Computed values

crystal	symmetry	system	functional	result
InSe3	P1	at 600 K	r²SCAN+rVV10	κph 0.57 W/(m K); isotopically pure lattice thermal conductivity 0.58 W/(m K); phonon thermal conductivity κph in grains of size 100 nm 0.52 W/(m K); lattice heat diffusivity 0.40 mm²/s; constant-volume volumetric heat capacity ρc_v 1.42 MJ/(m³ K); heat-capacity-weighted anharmonic linewidth-to-frequency ratio in percent 5.5
CsCeCuS3	Cmcm	at T = 600 K	r²SCAN+rVV10	κph 1.1 W/(m K); isotopically pure lattice thermal conductivity 1.1 W/(m K); phonon thermal conductivity κph in grains of size 100 nm 0.97 W/(m K); lattice heat diffusivity 0.72 mm²/s; constant-volume volumetric heat capacity ρc_v 1.55 MJ/(m³ K); heat-capacity-weighted anharmonic linewidth-to-frequency ratio in percent 5.8
CdP2 (cadmium diphosphide)	I4122	at T = 600 K	r2SCAN	κph 2.4 W/(m K); isotopically pure lattice thermal conductivity 2.4 W/(m K); phonon thermal conductivity κph in grains of size 100 nm 1.6 W/(m K); lattice heat diffusivity 1.4 mm²/s; constant-volume volumetric heat capacity ρc_v 1.79 MJ/(m³ K); heat-capacity-weighted anharmonic linewidth-to-frequency ratio in percent 3.5
trirutile iron tellurate	-	at T = 600 K	r²SCAN+U	κph 8.5 W/(m K); isotopically pure lattice thermal conductivity 8.5 W/(m K); phonon thermal conductivity κph in grains of size 100 nm 6.1 W/(m K); lattice heat diffusivity 2.4 mm²/s; constant-volume volumetric heat capacity ρc_v 3.51 MJ/(m³ K); heat-capacity-weighted anharmonic linewidth-to-frequency ratio in percent 2.9
La3BeCrS7	P63	at T = 300 K	r2SCAN	a-axis lattice thermal conductivity 1.9 W/(m K); κ_lat (b axis) 1.9 W/(m K); phonon thermal conductivity parallel to c 3.6 W/(m K)
Sr3CoN3	P63/m	at T = 300 K	r2SCAN	κph 5.6 W/(m K); isotopically pure lattice thermal conductivity 5.7 W/(m K); phonon thermal conductivity κph in grains of size 100 nm 3.3 W/(m K); lattice heat diffusivity 3.0 mm²/s; constant-volume volumetric heat capacity ρc_v 1.87 MJ/(m³ K); heat-capacity-weighted anharmonic linewidth-to-frequency ratio in percent 1.9
Nd2Te3 (neodymium(III) telluride)	Pnma	at T = 300 K	r²SCAN+rVV10	a-axis lattice thermal conductivity 1.8 W/(m K); κ_lat (b axis) 2.6 W/(m K); phonon thermal conductivity parallel to c 1.5 W/(m K)
NaNd3GeS7	P63	at 300 K	r2SCAN	κph 2.2 W/(m K); isotopically pure lattice thermal conductivity 2.2 W/(m K); phonon thermal conductivity κph in grains of size 100 nm 1.5 W/(m K); lattice heat diffusivity 1.3 mm²/s; constant-volume volumetric heat capacity ρc_v 1.70 MJ/(m³ K); heat-capacity-weighted anharmonic linewidth-to-frequency ratio in percent 1.7